Computed values

Compound; Space group; Functional; Result
Li₂CdMnF₆; R3, #146; r2SCAN+U; "4d orbital population per Cd atom (occupied states) 10; Cd 4d-band center vs. VBM (occupied states) -6.87 eV; 3d orbital population per Mn atom (occupied states) 5.1; Mn 3d-band center vs. VBM (occupied states) -1.54 eV; 2p orbital population per F atom (occupied states) 5.8; F 2p-band center vs. VBM (occupied states) -3.88 eV"
Cs₃La₃PuTe₈; R3̄m, #166; r2SCAN+rVV10; "La NQCC (absolute value) 15.3 MHz; max. NQR freq. (La) 3.27 MHz"